Computed values

| Compound | Case | Functional | Remark | Result |
|---|---|---|---|---|
| a-HfO<sub>2</sub> with a surface OH coverage of 6.7 per nm² | reaction O-H* + HfCp(OMe)3 → O-Hf(C5H5)(OMe)2* + MeOH (HfCp(OMe)3 = (cyclopentadienyl)trimethoxohafnium) at a full inhibitor layer of aniline (bound by aniline + OH* → C6H6N* + H2O; 4.2 per nm²), lateral cell area: 1.19 nm² | rev-vdW-DF2//r2SCAN+rVV10 | not checked against measurements; a surface atom is drawn up, over an unknown barrier; one patch of a glass that a learned potential made | reaction energy from the separated reactants to the adsorbed products 0.88 eV; overall energy change of reaction from isolated reactants to isolated products 1.38 eV |
| clean TiN(100) surface | reaction Mo(CO)6 → Mo(CO)5* + CO* at a full inhibitor layer of acetylacetone (enol) (bound by Hacac → C5H7O2* + ½ H2; 3.4 per nm²), less one molecule per cell,, lateral cell area: 1.78 nm² | optB88-vdW//r2SCAN+rVV10 | not checked against measurements | reaction energy from the separated reactants to the adsorbed products -0.22 eV |